Computed values

Formula; Symmetry; Functional; Computed energy band gap [eV]
Na2SO3 (sodium sulfite); P-3; PBE0; 7.22